At the GW (G₀W₀@PBE) level, Ga1 Li1 P2 Sr1 in #119 (-1% strain applied along the [110] axis) shows a computed band gap E_g of 1.28 eV.

At the DFT (PBEsol) level, MgZnSe2 in P3m1 (+2.25% uniaxial strain along [0001], other dimensions held) (remark: without LO-TO splitting) shows a highest-frequency Γ mode without LO–TO splitting of 281 1/cm.